{"formula": "rhombohedral HfTaC2(11-20) surface", "sg": "R-3m", "case": "6.4-Å-thick slab", "xc": "PBEsol", "γ_surf [J m-2]": 3.78}
{"formula": "Ag(001) surface", "case": "8.3-Å-thick slab", "xc": "SCC-DFTB (tight binding)", "γ_surf [J m-2]": 1.19, "expt.": "Ag (Fm-3m): mean surface energy = 1.14 J/m² (crystal-vapour)"}
{"formula": "cubic ZrPtGe", "sg": "F-43m", "case": "Ir_Pt center, 1-in-8 replacement", "xc": "PBE", "calculated widest DOS gap near the Fermi level E_F [eV]": 1.276, "calculated gap between the highest occupied and lowest unoccupied levels [eV]": 0.000}
{"formula": "trigonal HgTiN2", "sg": "P3m1", "xc": "PBE", "remark": "doubtful", "ε_s": 23.5}
{"formula": "rhombohedral Si2GeSn", "sg": "R3m", "case": "Bi_Ge center, 1-in-7 replacement", "xc": "PBEsol", "remark": "doubtful: it includes the strain energy of another functional's geometry", "substitutional energy [eV]": 1.27}
{"formula": "trigonal HgZnS2", "sg": "P3m1", "case": "Hg_Zn^0 center (site 2 of 3), 36-atom host supercell", "xc": "PBE0@PBE", "calculated widest DOS gap near the Fermi level E_F [eV]": 1.781, "calculated gap between the highest occupied and lowest unoccupied levels [eV]": 1.781}
{"formula": "orthorhombic GaIn4Sb5", "sg": "Imm2", "xc": "r2SCAN", "mass density [g/cm³]": 5.573, "⟨d_NN⟩ [Å]": 2.768, "unit-cell edge length a [Å]": 4.578, "unit cell dimension b [Å]": 22.89, "cell parameter along the c axis [Å]": 6.469, "mean nearest-neighbour (NN) distance of indium for a coordination number of 4 [Å]": 2.832}
{"formula": "monoclinic Sc4PdPtCd2Zn4", "sg": "Cm", "xc": "PBEsol", "calculated band gap [eV]": 0.00}
{"formula": "Ga2TeSe", "case": "neutral Se-on-Te antisite in a sheet, 36-atom cell", "xc": "HSE06", "remark": "doubtful", "electron affinity (EA) [eV]": 3.69}
{"formula": "trigonal CaZn2Sb2(10-11) surface", "sg": "P-3m1", "case": "10.4-Å-thick slab", "xc": "r2SCAN", "IP [eV]": 4.24}
{"formula": "Mo2SeS3", "case": "sheet", "xc": "SevenNet-l3i5 (machine-learned potential)", "E_form [eV/atom]": -0.84}
{"formula": "GaAs", "case": "Cd_Ga center, 1-in-16 replacement", "xc": "LDA", "remark": "doubtful: it includes the strain energy of another functional's geometry", "substitutional energy [eV]": 1.03}